{"formula": "Cu1 Hg1 Zr4(101)", "sg": "P4/mmm", "case": "d_slab = 9.3 Å", "xc": "vdW-DF-cx", "remark": "doubtful: it includes the strain energy of another functional's geometry", "surface energy [J/m2]": 2.3}